formula & space group & theory & result \\
\hline
Br1 Pt1 Sr2 & P2$_1$/m & r2SCAN+rVV10 & Pt 5d electron count per atom (filled states) 9.5; DOS-weighted average of E − E$_F$ over occupied Pt 5d states -3.02 eV; Br 4p electron count per atom (filled states) 5.7; DOS-weighted average of E − E$_F$ over occupied Br 4p states -6.01 eV \\
Ir4 O24 Sr11 & I4$_1$/a & r2SCAN & DOS at the Fermi level (SOC included) 0.33 per eV per atom \\
Pd2In & C2/m & r2SCAN & optical reflectivity R at 450 nm 52 %; optical reflectivity R at 550 nm 59 %; optical reflectivity R at 633 nm 63 %; optical reflectivity R at 650 nm 64 % \\
WNiRh6 & C2/m & r2SCAN & V/N 13.6 Å³ per atom \\
Mg15 O16 Zn1 & P4/mmm & r2SCAN & Zn 3d electron count per atom (filled states) 9.9; centre of gravity of the occupied Zn 3d states with respect to the top of the valence band -4.25 eV; O 2p electron count per atom (filled states) 5.5; centre of gravity of the occupied O 2p states with respect to the top of the valence band -2.11 eV \\
Ca1 N4 Np1 Sr2 & Fmm2 & r2SCAN & average QTAIM atomic volume of Sr 16.8 Å^3; average QTAIM atomic volume of Ca 13.8 Å^3; average QTAIM atomic volume of Np 16.3 Å^3; average QTAIM atomic volume of N 16.9 Å^3 \\
Ga2 La1 Pt2 Y1 & P-3m1 & r2SCAN & V/N 21.2 Å³ per atom \\
AgGaSn3 & C2/m & r2SCAN & average net Bader charge per Ag atom -0.31 e; average net Bader charge per Ga atom 0.06 e; average net Bader charge per Sn atom 0.08 e \\
Mo2 Ni1 Pt8 & C2/m & r2SCAN & Mo 4d electron count per atom (filled states) 5.1; DOS-weighted average of E − E$_F$ over occupied Mo 4d states -3.18 eV; Ni 3d electron count per atom (filled states) 8.7; DOS-weighted average of E − E$_F$ over occupied Ni 3d states -1.95 eV; Pt 5d electron count per atom (filled states) 8.9; DOS-weighted average of E − E$_F$ over occupied Pt 5d states -3.78 eV \\
Bi1 Pt10 Y1 & Pmmm & r2SCAN & interband ε$_2$ at 0.5 eV 115; interband ε$_2$ at 0.75 eV 67; interband ε$_2$ at 1 eV 48; interband ε$_2$ at 1.25 eV 38; interband ε$_2$ at 1.5 eV 30; interband ε$_2$ at 2 eV 24 \\
Al1 W3 & Cmcm & r2SCAN & shortest W–W distance 2.68 Å; first-neighbor distance r(W–Al) 2.71 Å \\
RbTlZnBr4 & P21/m & HSE06 & computed smallest direct band-gap energy E$_g$,dir 4.85 eV; computed electronic band gap E$_g$ with SOC included 4.49 eV; computed lowest direct bandgap including spin-orbit interaction 4.52 eV \\